With r²SCAN, we obtain for AsPdRh [P4/nmm] ([100] axis strained uniaxially by +1.6%) an electronic DOS in a window of about ±0.2 eV centered on the Fermi energy of 0.146 states/eV per atom, a strain-induced change in total energy of 1.619 meV per atom and an applied uniaxial stress (σ > 0 for tension) of 2.103 GPa.